Calculated properties

| compound | space group | system | functional | result |
|---|---|---|---|---|
| Ga2TeSe | P-6m2 | S substituting for Te, 1 in 8 | PBE+D3(BJ) | lattice constant a 3.904 Å; lattice constant c 16.41 Å; mean distance from the doped site to its 3 nearest neighbours 2.390 Å; change in volume per atom -1.681 % |
| Sn₂Ge₂SSe₃ | Pm | - | rVV10 | lattice constant a 9.022 Å; lattice constant b 4.047 Å; lattice constant c 11.49 Å; β of the conventional cell 90.03 ° |